Simulation summary

- rhombohedral ordered Si₀.₅Ge₀.₅ [R3̄m, rhombohedral], (112̄0) surface plane, 5.9 Å film, hydrogen-capped: DFT (PBEsol) IP 4.69 eV
- rhombohedral TiBiRu₂O₆ [R3, rhombohedral]: DFT (PBEsol) net magnetic moment μ 0.10 Bohr magnetons per atom
- Y2HfSiO7 [Cm], (010) surface, 13.8 Å film: DFT (PBEsol) E_vac − E_CBM 1.72 eV
- cubic Mg₂Pr [Fd3̄m, cubic], neutral Mg-on-Pr antisite (Mg_Pr), 24-atom cell, Mg-rich: DFT (r2SCAN) (remark: doubtful) defect formation energy 0.17 eV
- trigonal TiMoN₂ [P3̄m1, trigonal]: SevenNet-l3i5 (machine-learned potential) lowest zone-centre optic mode frequency (negative when imaginary) -146.3 cm^-1
- AgCu2Sn [P21/m], (010) surface, 8.7 Å film: DFT (LDA) electronic DOS in a window of about ±0.2 eV centered on the Fermi energy 0.301 states/eV per atom
- rhombohedral ordered AgBr₀.₅I₀.₅ [R3m, rhombohedral]: DFT (PBE) calculated E_g (direct) 1.021 eV
- tetragonal GaAl₂P₃ [I4̄m2, tetragonal], (100) surface plane, 7.7 Å film: DFT (PBEsol) average nearest-neighbour interatomic distance 2.334 Å, film thickness (nucleus to nucleus) 6.246 Å, shortest interatomic distance d_min 2.320 Å
- AlSb [F-43m], (110) surface, 6.6 Å film: HSE06@PBE calculated E_g (direct) 1.077 eV; vs measured: bulk AlSb (zincblende, F-43m): smallest direct gap 2.3 eV (295 K, critical point E0, electroreflectance)
- molybdenite (MoS₂) [P6₃/mmc, hexagonal], neutral Mo vacancy (V_Mo), 24-atom cell: PBE+D3(BJ) (remark: doubtful: the moment doesn't fit the electron count, so bands are partly filled on this k-mesh) total spin moment m_s of the cell 1.835 μ_B, maximum atom-resolved spin moment 0.244 μ_B
- orthorhombic Hf₂ZrCN₂ [Imm2, orthorhombic], neutral Hf vacancy (V_Hf) (site 1 of 2), 30-atom cell: DFT (r2SCAN) electronic DOS in a window of about ±0.4 eV centered on the Fermi energy 0.203 states/eV per atom
- Mg2SSe [P3m1], P substituting for Se, 1 in 9: HSEsol calculated widest DOS gap near the Fermi level E_F 2.146 eV, calculated energy gap between occupied and unoccupied states 0.939 eV, total spin moment m_s of the cell 1 μ_B, maximum atom-resolved spin moment 0.301 μ_B
- tetragonal BiMoN₃ [P4mm, tetragonal], ultrathin sheet, 1 layer: rev-vdW-DF2 (remark: doubtful) E_vac − E_CBM 8.19 eV
- rhombohedral InGaZnO₄ [R3m, rhombohedral], (112̄0) surface plane, 8.3 Å film: DFT (PBEsol) E_vac − E_CBM 4.69 eV
- rhombohedral ordered Sn₀.₂₅Si₀.₂₅Ge₀.₅ [R3m, rhombohedral]: DFT (PBE) V/N 25.8 Å^3/atom
- hexagonal TaMoS₂Se₂ [P6̄m2, hexagonal], P on the S site (P_S), under -3% of biaxial strain in the (0001) plane (on the ordered crystal's own axes), 1 in 8: PBE+D3(BJ) lattice parameter along the a axis 3.186 Å, unit cell dimension c 12.34 Å, mean dopant-site bond length (CN = 3) 2.428 Å, ΔV/V (per-atom volumes) -1.145 %
- monoclinic NaBiO₂ [C2/c, monoclinic], (001) surface plane, 4.8 Å film: DFT (PBE) IP 4.76 eV
- trigonal Ge₆SiC [P3m1, trigonal], (112̄0) surface plane, 3.8 Å film: PET-OMAD-S (machine-learned potential) surface formation energy 0.75 J/m^2
- WAsBr, P substituting for As in a sheet, under +2% of biaxial strain in its plane, 1 in 12: LAK (remark: doubtful: it includes the strain energy of another functional's geometry) substitution energy -0.16 eV
- PtCu4 [Immm], (001) surface, 13.0 Å film: DFT (PBE) work function φ 4.01 eV
- tetragonal SnBi [I4̄m2, tetragonal], (100) surface plane, 12.4 Å film: DFT (LDA) surface formation energy 0.38 J/m^2
- RbAlHf2S4O2 [Cmmm]: DFT (PBE) hole effective mass m_h* harmonically averaged over directions 0.774 m0
- orthorhombic ordered Cd₀.₂₅Mg₀.₂₅Zn₀.₅O [Amm2, orthorhombic]: DFT (PBE) max. Γ phonon freq. (computed cell) 556.1 cm^-1, ΔH_mix relative to CdZn₃O₄ (Amm2) and CdMg₃O₄ (Amm2) -3.427 meV per atom
- rhombohedral CsLaS₂ [R3̄m, rhombohedral], Sb on the S site (Sb_S), 1 in 14: DFT (PBE) lattice parameter along the a axis 4.387 Å, unit cell dimension c 24.39 Å, mean dopant-site bond length (CN = 3) 3.250 Å, ΔV/V (per-atom volumes) 2.458 %